DFT results

Al3Ru (P4_2/mnm) | PET-OMat-S (machine-learned potential) | enthalpy of formation -0.5 eV per atom
Nb2Pt (I4/mcm) | MACE-MPA-0 (machine-learned potential) | enthalpy of formation -0.4 eV per atom
AlCu2Ni (I-4m2) | MACE-MPA-0 (machine-learned potential) | enthalpy of formation -0.3 eV per atom
Al2Bi3Cs3GaH3 (R3) | GGA-PBEsol | enthalpy of formation -0.3 eV per atom
F6Mn2Sr (C2/m) | r²SCAN (remark: not the ground state) | enthalpy of formation -3.3 eV per atom
IrBiSe (P213) | DFT-LDA (remark: doubtful: it includes the strain energy of another functional's geometry) | enthalpy of formation -0.3 eV per atom
In2PdSr2 (C2/m) | PET-MAD-S 1.6 (machine-learned potential) | enthalpy of formation -0.6 eV per atom
Al2MoTi (Imm2) | GGA-PBEsol | enthalpy of formation -0.3 eV per atom
Ga3Al2BAs6 (Cm) | SOGGA11 | enthalpy of formation -0.3 eV per atom
CaGa2In2 (I4/mmm) | r²SCAN | enthalpy of formation -0.3 eV per atom
ordered Mo0.5W0.5Pt2 (Pmmn) | PET-OMat-S (machine-learned potential) | enthalpy of formation -0.4 eV per atom
AlGaTi10Zn8 (I4/mmm) | r²SCAN+D3(BJ) (remark: doubtful: it includes the strain energy of another functional's geometry) | enthalpy of formation -0.3 eV per atom
Ag3Au3Ti4 (Cmmm) | r²SCAN | enthalpy of formation -0.2 eV per atom
Ag4Pd3 (Immm) | HSE (remark: doubtful: it includes the strain energy of another functional's geometry) | enthalpy of formation -0.1 eV per atom
Ca2Cu3Ga (P63/mmc) | HSE (remark: doubtful: it includes the strain energy of another functional's geometry) | enthalpy of formation -0.2 eV per atom
CuIr2O6 (P4_2/mnm) | HSE (remark: doubtful: it includes the strain energy of another functional's geometry) | enthalpy of formation -0.5 eV per atom